DFT results

* CuLi2O8W2 in P-1: r²SCAN net magnetic moment 0.00 μB per atom
* CsRh3Pb5 in P6/mmm: r²SCAN density 9.14 g/cm³, energy above competing phases 15 meV/atom, cohesive energy 3.65 eV/atom, states at Fermi level 0.66 per eV per atom
* chalcopyrite magnesium silicon phosphide in I-42d: DD-r²SCANH excess of the least direct gap over the band gap by DD-r2SCANH 0.00 eV
* MnCoNi in P4/nmm: r²SCAN volume 11.8 Å³ per atom